- RbSr2TaO5 (Immm), (010) surface, 12.5 Å film: DFT-r2SCAN E_vac − E_CBM 2.56 eV
- (11-20) rhombohedral Mg4SeTe3 surface (R3m), film thickness 6.7 Å: DFT-PBEsol E_vac − E_CBM 3.42 eV
- monoclinic BiSbSe2Te (P21/m), freestanding sheet, thickness 1 layer: TM E_vac − E_CBM 4.60 eV
- (010) monoclinic Cu2HgGeS3Te surface (Cm), film thickness 7.9 Å: DFT-HSE06 E_vac − E_CBM 4.02 eV
- Cs2PdH2 (Pnnm), (001) surface, 16.3 Å film: r2SCAN+SOC E_vac − E_CBM 0.94 eV
- (110) elpasolite K2NaCrF6 surface, film thickness 5.8 Å: r2SCAN+rVV10 E_vac − E_CBM 1.78 eV
- In2SSeTe (Cm), sheet, 1 layer: HSE06+D3(BJ) (remark: doubtful) E_vac − E_CBM 4.91 eV
- (010) monoclinic Rb2CaSn2Se4 surface (C2/m), film thickness 8.3 Å: DFT-PBEsol E_vac − E_CBM 3.12 eV